{"compound": "As1 Y2", "space_group": "Cmcm", "method": "r2SCAN+rVV10", "real part of the dielectric constant at a wavelength of 633 nm": 0.86, "imaginary part of the dielectric constant at a wavelength of 633 nm": 11}
{"compound": "TaNbCr4", "space_group": "F-43m", "method": "r2SCAN meta-GGA", "real part of the dielectric constant at a wavelength of 633 nm": 11, "imaginary part of the dielectric constant at a wavelength of 633 nm": 49}
{"compound": "Ga1 Mg2 Ru1 Sr1", "space_group": "P4/mmm", "method": "r2SCAN meta-GGA", "real part of the dielectric constant at a wavelength of 633 nm": 6.6, "imaginary part of the dielectric constant at a wavelength of 633 nm": 12}
{"compound": "P1 Sc4 Se1 Te2", "space_group": "P2/m", "method": "r2SCAN meta-GGA", "real part of the dielectric constant at a wavelength of 633 nm": 2.7, "imaginary part of the dielectric constant at a wavelength of 633 nm": 8.4}
{"compound": "Sc", "space_group": "P63/mmc", "method": "r2SCAN meta-GGA", "real part of the dielectric constant at a wavelength of 633 nm": -2.2, "imaginary part of the dielectric constant at a wavelength of 633 nm": 15}
{"compound": "MgV2Ni9", "space_group": "P4/mmm", "method": "r2SCAN meta-GGA", "real part of the dielectric constant at a wavelength of 633 nm": -10, "imaginary part of the dielectric constant at a wavelength of 633 nm": 45}
{"compound": "Li1 O5 S2 Ti2 Y2", "space_group": "Immm", "method": "r2SCAN meta-GGA", "real part of the dielectric constant at a wavelength of 633 nm": 4.6, "imaginary part of the dielectric constant at a wavelength of 633 nm": 0.13}
{"compound": "Bi1 In1 Sn2", "space_group": "I4/mmm", "method": "r2SCAN+rVV10", "real part of the dielectric constant at a wavelength of 633 nm": -34, "imaginary part of the dielectric constant at a wavelength of 633 nm": 14}
{"compound": "Ge1 Rh2 Sr2", "space_group": "Fdd2", "method": "r2SCAN meta-GGA", "real part of the dielectric constant at a wavelength of 633 nm": 0.73, "imaginary part of the dielectric constant at a wavelength of 633 nm": 14}
{"compound": "La6 S5 Sn1", "space_group": "C2/m", "method": "r2SCAN+rVV10", "real part of the dielectric constant at a wavelength of 633 nm": -0.10, "imaginary part of the dielectric constant at a wavelength of 633 nm": 6.9}
{"compound": "Ba2 Mg3 Zn1", "space_group": "R-3m", "method": "r2SCAN meta-GGA", "real part of the dielectric constant at a wavelength of 633 nm": -9.7, "imaginary part of the dielectric constant at a wavelength of 633 nm": 11}
{"compound": "Cu2 O3 Sn1", "space_group": "Imm2", "method": "r2SCAN meta-GGA", "real part of the dielectric constant at a wavelength of 633 nm": 2.4, "imaginary part of the dielectric constant at a wavelength of 633 nm": 4.5}